Relaxed structures from a DFT study of SiH2I adsorbed on Ni/Si-terminated NiSi(111) precovered with 7.8 Ni per nm²

They can include metastable forms and reference structures, such as a clean host or a free molecule. Learned potentials proposed many of the starting structures, and made any amorphous part.

A slab (H2INi51Si49), relaxed in rev-vdW-DF2 with the first 51 atoms held:
103
Lattice="12.2077 0 0 -3.6401 9.4845 0 0 0 25" pbc="T T F"
Si 10.925 0.632 6
Si 5.643 3.794 6
Si 0.36 6.955 6
Ni 10.224 2.833 6.214
Ni 4.942 5.995 6.214
Ni -0.341 9.156 6.214
Si 5.426 0.475 6.349
Si 0.144 3.637 6.349
Si 7.069 6.798 6.349
Si 1.746 1.488 6.425
Si 8.671 4.65 6.425
Si 3.389 7.811 6.425
Ni 3.874 2.291 6.56
Ni -1.409 5.453 6.56
Ni 5.516 8.614 6.56
Si 8.455 1.331 6.774
Si 3.172 4.492 6.774
Si -2.11 7.654 6.774
Ni 6.365 2.25 7.511
Ni 1.083 5.412 7.511
Ni 8.008 8.573 7.511
Ni -0.119 1.743 7.78
Ni 6.806 4.905 7.78
Ni 1.523 8.066 7.78
Si 9.998 2.662 8.517
Si 4.716 5.824 8.517
Si -0.567 8.985 8.517
Ni 2.372 1.702 8.731
Ni 9.297 4.863 8.731
Ni 4.015 8.025 8.731
Si 6.102 0.357 8.942
Si 4.499 2.505 8.866
Si 0.82 3.518 8.942
Si -0.783 5.667 8.866
Si 7.745 6.68 8.942
Si 6.142 8.828 8.866
Ni 8.229 1.16 9.077
Ni 2.947 4.321 9.077
Ni -2.336 7.483 9.077
Si 0.603 0.2 9.291
Si 7.528 3.361 9.291
Si 2.246 6.522 9.291
Ni 10.721 1.119 10.028
Ni 5.438 4.28 10.028
Ni 0.156 7.441 10.028
Ni 4.236 0.612 10.296
Ni -1.046 3.773 10.296
Ni 5.879 6.934 10.296
Si 2.147 1.531 11.033
Si 9.072 4.692 11.033
Si 3.789 7.854 11.033
Ni 6.729 0.577 11.244
Ni 1.458 3.744 11.223
Ni 8.36 6.905 11.247
Si 8.863 1.387 11.441
Si 3.589 4.525 11.441
Si -0.066 5.552 11.401
Si -1.706 7.692 11.428
Si 6.837 8.718 11.399
Si 5.21 2.382 11.454
Ni 0.409 0.043 11.623
Ni 7.336 3.203 11.646
Ni 2.059 6.367 11.62
Si -0.344 2.244 11.765
Si 6.561 5.388 11.794
Si 1.303 8.558 11.791
Ni 4.485 6.296 12.581
Ni -0.787 9.443 12.564
Ni 9.752 3.14 12.668
Ni -1.932 5.736 12.697
Ni 4.994 8.889 12.73
Ni 3.334 2.551 12.772
Si 6.427 0.313 13.544
Si 1.223 3.432 13.509
Si 8.077 6.567 13.519
Ni 0.547 5.634 13.622
Ni 7.443 8.776 13.618
Ni 5.766 2.509 13.726
Si 0.977 0.089 14.025
Si 9.61 1.036 13.985
Ni -0.476 1.849 13.967
Si 4.269 4.226 14.041
Ni 6.4 5.052 14.003
Ni 1.139 8.218 13.992
Si 2.602 6.449 14.095
Si -0.937 7.288 14.071
Si 7.853 3.298 14.215
Si -1.091 4.264 14.331
Si 4.116 1.053 14.423
Si 5.813 7.359 14.397
Ni 9.058 5.076 14.819
Ni 3.744 8.257 14.817
Ni 1.964 1.913 14.961
Ni 7.723 1.252 15.106
Ni -2.895 7.572 15.072
Ni 2.357 4.474 15.192
Ni -0.911 9.075 15.344
Ni 9.843 2.776 15.417
Ni 4.382 5.968 15.399
Si -0.475 1.789 16.207
H 10.376 2.564 16.921
H 11.81 0.594 17.103
I 1.577 3.2 17.272

A slab (H2INi51Si49), relaxed in rev-vdW-DF2 with the first 51 atoms held:
103
Lattice="12.2077 0 0 -3.6401 9.4845 0 0 0 25" pbc="T T F"
Si 10.925 0.632 6
Si 5.643 3.794 6
Si 0.36 6.955 6
Ni 10.224 2.833 6.214
Ni 4.942 5.995 6.214
Ni -0.341 9.156 6.214
Si 5.426 0.475 6.349
Si 0.144 3.637 6.349
Si 7.069 6.798 6.349
Si 1.746 1.488 6.425
Si 8.671 4.65 6.425
Si 3.389 7.811 6.425
Ni 3.874 2.291 6.56
Ni -1.409 5.453 6.56
Ni 5.516 8.614 6.56
Si 8.455 1.331 6.774
Si 3.172 4.492 6.774
Si -2.11 7.654 6.774
Ni 6.365 2.25 7.511
Ni 1.083 5.412 7.511
Ni 8.008 8.573 7.511
Ni -0.119 1.743 7.78
Ni 6.806 4.905 7.78
Ni 1.523 8.066 7.78
Si 9.998 2.662 8.517
Si 4.716 5.824 8.517
Si -0.567 8.985 8.517
Ni 2.372 1.702 8.731
Ni 9.297 4.863 8.731
Ni 4.015 8.025 8.731
Si 6.102 0.357 8.942
Si 4.499 2.505 8.866
Si 0.82 3.518 8.942
Si -0.783 5.667 8.866
Si 7.745 6.68 8.942
Si 6.142 8.828 8.866
Ni 8.229 1.16 9.077
Ni 2.947 4.321 9.077
Ni -2.336 7.483 9.077
Si 0.603 0.2 9.291
Si 7.528 3.361 9.291
Si 2.246 6.522 9.291
Ni 10.721 1.119 10.028
Ni 5.438 4.28 10.028
Ni 0.156 7.441 10.028
Ni 4.236 0.612 10.296
Ni -1.046 3.773 10.296
Ni 5.879 6.934 10.296
Si 2.147 1.531 11.033
Si 9.072 4.692 11.033
Si 3.789 7.854 11.033
Ni 6.731 0.576 11.248
Ni 1.446 3.733 11.241
Ni 8.378 6.912 11.223
Si 5.206 2.385 11.406
Si 3.582 4.527 11.442
Si -0.054 5.55 11.413
Si -1.691 7.685 11.444
Si 6.862 8.72 11.4
Si 8.879 1.391 11.458
Ni 0.419 0.045 11.625
Ni 7.333 3.19 11.606
Ni 2.064 6.362 11.638
Si -0.371 2.231 11.796
Si 6.592 5.397 11.764
Si 1.274 8.548 11.795
Ni 9.744 3.164 12.639
Ni 4.474 6.292 12.63
Ni -0.81 9.448 12.596
Ni 3.358 2.544 12.722
Ni -1.904 5.712 12.701
Ni 5.011 8.906 12.707
Si 6.427 0.242 13.516
Si 1.18 3.432 13.523
Si 8.162 6.59 13.496
Ni 5.789 2.451 13.647
Ni 7.471 8.789 13.635
Ni 0.513 5.64 13.684
Ni 6.441 5.022 13.933
Ni -0.5 1.872 13.996
Si 4.327 4.169 14.002
Ni 1.113 8.192 13.997
Si 0.954 0.091 14.128
Si 9.629 0.954 14.139
Si 7.854 3.23 14.079
Si -1.015 7.312 14.093
Si 2.582 6.444 14.159
Si 5.853 7.36 14.27
Si 4.166 1.003 14.407
Si -1.069 4.158 14.406
Ni 2.113 1.911 14.821
Ni 9.059 5.015 14.762
Ni 3.795 8.217 14.78
Ni 7.652 1.224 15.09
Ni 2.427 4.41 15.102
Ni 9.249 7.548 15.25
Ni 9.656 2.772 15.381
Ni 4.525 5.932 15.38
Ni -0.91 9.088 15.396
Si 8.61 5.873 16.726
H 8.683 7.516 16.803
I 6.027 5.572 17.388
H 9.1 5.577 18.108

A slab (H2INi51Si49), relaxed in rev-vdW-DF2 with the first 51 atoms held:
103
Lattice="12.2077 0 0 -3.6401 9.4845 0 0 0 25" pbc="T T F"
Si 10.925 0.632 6
Si 5.643 3.794 6
Si 0.36 6.955 6
Ni 10.224 2.833 6.214
Ni 4.942 5.995 6.214
Ni -0.341 9.156 6.214
Si 5.426 0.475 6.349
Si 0.144 3.637 6.349
Si 7.069 6.798 6.349
Si 1.746 1.488 6.425
Si 8.671 4.65 6.425
Si 3.389 7.811 6.425
Ni 3.874 2.291 6.56
Ni -1.409 5.453 6.56
Ni 5.516 8.614 6.56
Si 8.455 1.331 6.774
Si 3.172 4.492 6.774
Si -2.11 7.654 6.774
Ni 6.365 2.25 7.511
Ni 1.083 5.412 7.511
Ni 8.008 8.573 7.511
Ni -0.119 1.743 7.78
Ni 6.806 4.905 7.78
Ni 1.523 8.066 7.78
Si 9.998 2.662 8.517
Si 4.716 5.824 8.517
Si -0.567 8.985 8.517
Ni 2.372 1.702 8.731
Ni 9.297 4.863 8.731
Ni 4.015 8.025 8.731
Si 6.102 0.357 8.942
Si 4.499 2.505 8.866
Si 0.82 3.518 8.942
Si -0.783 5.667 8.866
Si 7.745 6.68 8.942
Si 6.142 8.828 8.866
Ni 8.229 1.16 9.077
Ni 2.947 4.321 9.077
Ni -2.336 7.483 9.077
Si 0.603 0.2 9.291
Si 7.528 3.361 9.291
Si 2.246 6.522 9.291
Ni 10.721 1.119 10.028
Ni 5.438 4.28 10.028
Ni 0.156 7.441 10.028
Ni 4.236 0.612 10.296
Ni -1.046 3.773 10.296
Ni 5.879 6.934 10.296
Si 2.147 1.531 11.033
Si 9.072 4.692 11.033
Si 3.789 7.854 11.033
Ni 6.739 0.574 11.239
Ni 1.449 3.731 11.24
Ni 8.369 6.908 11.248
Si 5.214 2.384 11.413
Si 3.585 4.527 11.438
Si -0.05 5.549 11.403
Si -1.696 7.7 11.431
Si 6.847 8.713 11.417
Si 8.88 1.374 11.472
Ni 0.405 0.039 11.61
Ni 7.337 3.189 11.611
Ni 2.061 6.363 11.631
Si -0.375 2.229 11.791
Si 6.581 5.391 11.785
Si 1.292 8.556 11.789
Ni 9.735 3.16 12.637
Ni 4.491 6.293 12.581
Ni -0.811 9.463 12.629
Ni 3.363 2.556 12.727
Ni -1.904 5.715 12.672
Ni 5.014 8.887 12.745
Si 6.447 0.253 13.513
Si 1.17 3.425 13.513
Si 8.136 6.617 13.547
Ni 5.795 2.473 13.656
Ni 0.51 5.641 13.673
Ni 7.451 8.789 13.665
Si 0.936 0.1 14.043
Ni -0.52 1.874 13.989
Si 4.331 4.183 14.023
Ni 6.423 5.061 13.981
Si -0.993 7.334 14.002
Ni 1.117 8.214 13.989
Si 7.845 3.272 14.12
Si 2.584 6.473 14.087
Si 9.61 0.966 14.165
Si -1.092 4.155 14.348
Si 4.194 1.046 14.423
Si 5.832 7.33 14.397
Ni 2.103 1.91 14.8
Ni 9.068 5.048 14.763
Ni 3.774 8.244 14.833
Ni 7.637 1.253 15.108
Ni 2.4 4.431 15.081
Ni -2.87 7.5 15.284
Ni 9.664 2.809 15.395
Ni 4.368 5.94 15.366
Ni -0.891 9.107 15.365
Si 9.697 5.664 16.777
H -1.111 5.615 17.308
I -2.261 8.756 17.443
H 8.796 5.499 17.966

A slab (H2INi51Si49), relaxed in rev-vdW-DF2 with the first 51 atoms held:
103
Lattice="12.2077 0 0 -3.6401 9.4845 0 0 0 25" pbc="T T F"
Si 10.925 0.632 6
Si 5.643 3.794 6
Si 0.36 6.955 6
Ni 10.224 2.833 6.214
Ni 4.942 5.995 6.214
Ni -0.341 9.156 6.214
Si 5.426 0.475 6.349
Si 0.144 3.637 6.349
Si 7.069 6.798 6.349
Si 1.746 1.488 6.425
Si 8.671 4.65 6.425
Si 3.389 7.811 6.425
Ni 3.874 2.291 6.56
Ni -1.409 5.453 6.56
Ni 5.516 8.614 6.56
Si 8.455 1.331 6.774
Si 3.172 4.492 6.774
Si -2.11 7.654 6.774
Ni 6.365 2.25 7.511
Ni 1.083 5.412 7.511
Ni 8.008 8.573 7.511
Ni -0.119 1.743 7.78
Ni 6.806 4.905 7.78
Ni 1.523 8.066 7.78
Si 9.998 2.662 8.517
Si 4.716 5.824 8.517
Si -0.567 8.985 8.517
Ni 2.372 1.702 8.731
Ni 9.297 4.863 8.731
Ni 4.015 8.025 8.731
Si 6.102 0.357 8.942
Si 4.499 2.505 8.866
Si 0.82 3.518 8.942
Si -0.783 5.667 8.866
Si 7.745 6.68 8.942
Si 6.142 8.828 8.866
Ni 8.229 1.16 9.077
Ni 2.947 4.321 9.077
Ni -2.336 7.483 9.077
Si 0.603 0.2 9.291
Si 7.528 3.361 9.291
Si 2.246 6.522 9.291
Ni 10.721 1.119 10.028
Ni 5.438 4.28 10.028
Ni 0.156 7.441 10.028
Ni 4.236 0.612 10.296
Ni -1.046 3.773 10.296
Ni 5.879 6.934 10.296
Si 2.147 1.531 11.033
Si 9.072 4.692 11.033
Si 3.789 7.854 11.033
Ni 6.741 0.58 11.222
Ni 1.449 3.739 11.244
Ni 8.348 6.887 11.285
Si 5.226 2.395 11.416
Si -0.083 5.545 11.39
Si -1.728 7.713 11.402
Si 6.87 8.708 11.423
Si 8.879 1.356 11.451
Si 3.591 4.509 11.475
Ni 0.412 0.052 11.635
Ni 7.341 3.19 11.637
Ni 2.048 6.356 11.603
Si -0.346 2.239 11.79
Si 6.541 5.382 11.818
Si 1.317 8.558 11.766
Ni 9.77 3.128 12.586
Ni 4.459 6.316 12.555
Ni -0.773 9.466 12.605
Ni 3.385 2.539 12.699
Ni -1.94 5.715 12.729
Ni 5.035 8.869 12.729
Si 6.494 0.271 13.495
Si 1.221 3.432 13.539
Ni 0.493 5.626 13.604
Si 8.082 6.481 13.6
Ni 5.809 2.472 13.681
Ni 7.508 8.706 13.679
Si -0.905 7.417 13.802
Ni -0.463 1.854 13.985
Ni 6.304 4.969 13.995
Si 2.589 6.39 14.021
Ni 1.204 8.207 13.963
Si 9.665 0.93 14.076
Si 7.889 3.315 14.098
Si 0.979 0.113 14.161
Si -1.1 4.136 14.34
Si 5.804 7.265 14.353
Si 4.26 1.009 14.455
Si 4.147 3.784 14.53
Ni 2.218 1.95 14.839
Ni 3.759 8.191 14.78
Ni 9.101 5.045 14.941
Ni 7.709 1.244 15.077
Ni -2.722 7.47 15.16
Ni 9.686 2.724 15.338
Ni 2.128 4.543 15.302
Ni 4.333 5.845 15.28
Ni -0.803 9.029 15.347
H 9.539 6.191 16.197
Si -1.152 7.391 16.799
I 0.585 5.466 17.298
H -1.543 7.475 18.247
